DFT results

r²SCAN+U gives Mn2RhO6 [P42/mnm] a mean atomic volume of 9.6 Å3/atom.
r2SCAN meta-GGA gives barium scandium telluride (BaSc₃Te₆) [C2/m] a mean atomic volume of 36.8 Å3/atom.